Computed values

With r²SCAN, we obtain for PbSn (R-3m) (started as R3m) (remark: doubtful) a cell length c of 11.61 Å.